DFT results

Task: estimate the PBEsol ΔSCF on r2SCAN geometries result for the N-S pair (NO–SO) in monoclinic hafnium(IV) oxide (P21/c) (charge -1, on the O site with 3 Hf at 2.04 to 2.14 Å and the O site with 4 Hf at 2.14 to 2.25 Å, atom: S with 5 Hf at 2.37 to 3.18 Å and 8 O at 2.67 to 3.01 Å, part of the defect) (remark: such values missed their lab check, which had only other elements).
Answer: core-level S 2p binding-energy shift (relative to S on O's site at charge 0) -0.19 eV

Q: What does r2SCAN ΔSCF give for the S-vacancy pair (SO–VO) in zinc monoxide (charge +2, atom: S with 4 Zn at 2.21 to 2.28 Å, part of the defect) (remark: such values missed their lab check, which had only other elements)?
A: The core-level S 2p binding-energy shift (relative to S on O's site at charge 0) is 1.03 eV, the initial-state part of the S 2p shift (relative to S on O's site at charge 0) is 1.10 eV and the final-state (screening) part of the S 2p shift (relative to S on O's site at charge 0) is -0.07 eV.

Q: What does PBEsol ΔSCF on r2SCAN geometries give for the vacancy-vacancy pair (VMo–VS) in 2H-moly disulfide (P63/mmc) (2H polytype, at the measured lattice, charge 0, atom: S with 2 Mo at 2.28 Å, part of the defect) (remark: such values missed their lab check, which had only other elements; less sure, as charge may have moved towards the hole)?
A: The core-level S 2p binding-energy shift (relative to the perfect crystal) is -0.01 eV.

Q: What does PBEsol ΔSCF on r2SCAN geometries give for the S-S pair (SO–SO) in alpha-quartz silicon(IV) oxide (P3221) (charge 0, atom: S with 2 Si at 2.08 to 2.09 Å, part of the defect) (remark: such values missed their lab check, which had only other elements)?
A: The core-level S 2p binding-energy shift (relative to S on O's site at charge 0) is 0.00 eV.

Q: What does HSE06 ΔSCF on HSE06+D3(BJ) geometries give for an S atom (bonded to 3 Mo at 2.39 Å; 2.8 Å from the defect's centre; 1.5 Å into the monolayer MoS2 from the interface) at an O dangling bond (backed by one Si) (charge -1; 0.7 Å into the amorphous SiO2 from the interface) in a stack of a-SiO2 on monolayer MoS2 (remark: atoms' shifts narrowly missed their lab check; one small model of the interface)?
A: The core-level S 2p binding-energy shift (relative to the mean line inside the monolayer MoS2 without the defect) is -0.47 eV.

Q: What does r2SCAN ΔSCF give for S substituting for O (SO) in cubic diindium trioxide (charge +2, atom: S with 1 O at 1.68 Å and 3 In at 2.37 to 2.63 Å, part of the defect) (remark: such values missed their lab check, which had only other elements)?
A: The core-level S 2p binding-energy shift (relative to S on O's site at charge 0) is 2.91 eV, the initial-state part of the S 2p shift (relative to S on O's site at charge 0) is 2.79 eV and the final-state (screening) part of the S 2p shift (relative to S on O's site at charge 0) is 0.12 eV.

Q: What does PBEsol ΔSCF on r2SCAN geometries give for Cl on S's site next to a vacancy of S in 2H-WS2 (P63/mmc) (2H polytype, at the measured lattice, charge +1, atom: S with 3 W at 2.39 to 2.41 Å, 3.1 Å from the defect) (remark: such values missed their lab check, which had only other elements)?
A: The core-level S 2p binding-energy shift (relative to the perfect crystal) is 0.51 eV.

Q: What does PBEsol ΔSCF on r2SCAN geometries give for the S-F pair (S_N–F_i) in gallium mononitride (charge 0, atom: S with 4 Ga at 2.17 to 2.33 Å and 1 F at 2.34 Å, part of the defect) (remark: such values missed their lab check, which had only other elements)?
A: The core-level S 2p binding-energy shift (relative to S on N's site at charge +1) is -0.67 eV.

Q: What does r2SCAN ΔSCF give for S on Si's site next to interstitial N in diamond cubic Si (Fd-3m) (charge +1, atom: S with 3 Si at 2.30 to 2.33 Å, part of the defect) (remark: such values missed their lab check, which had only other elements; one k-point can split like atoms by about 0.3 eV; less sure, as charge may have moved towards the hole)?
A: The core-level S 2p binding-energy shift (relative to S on Si's site at charge 0) is 0.53 eV and the final-state (screening) part of the S 2p shift (relative to S on Si's site at charge 0) is 0.38 eV.

Q: What does PBEsol ΔSCF on r2SCAN geometries give for a substitutional S atom (SC) in diamond (carbon) (charge 0, atom: S with 4 C at 1.71 to 1.74 Å, part of the defect) (remark: such values missed their lab check, which had only other elements)?
A: The core-level S 2p binding-energy shift (relative to S on C's site at charge +2) is -4.91 eV.

Q: What does PBEsol ΔSCF on HSE06+D3(BJ) geometries give for an S atom (bonded to 1 O at 1.53 Å and 3 Mo at 2.37 to 2.39 Å; 1.5 Å from the defect's centre; 1.3 Å into the monolayer MoS2 from the interface) at an O dangling bond (backed by one Al) (charge +1; 0.2 Å into the amorphous Al2O3 from the interface) in a stack of a-Al2O3 on monolayer MoS2 (remark: atoms' shifts narrowly missed their lab check; one small model of the interface; atoms move off their sites)?
A: The core-level S 2p binding-energy shift (relative to the mean line inside the monolayer MoS2 without the defect) is 2.80 eV, the initial-state part of the S 2p shift (relative to the mean line inside the monolayer MoS2 without the defect) is 2.62 eV and the final-state (screening) part of the S 2p shift (relative to the mean line inside the monolayer MoS2 without the defect) is 0.18 eV.

Task: estimate the r2SCAN ΔSCF result for the F-S pair (FO–SO) in monoclinic gallium sesquioxide (charge +1, on the O site with 3 Ga at 1.84 to 1.94 Å, atom: S with 3 Ga at 2.18 to 2.31 Å, 1 F at 2.80 Å and 1 O at 2.82 Å, part of the defect) (remark: such values missed their lab check, which had only other elements).
Answer: core-level S 2p binding-energy shift (relative to S on O's site at charge 0) 0.37 eV, initial-state part of the S 2p shift (relative to S on O's site at charge 0) 0.39 eV and final-state (screening) part of the S 2p shift (relative to S on O's site at charge 0) -0.02 eV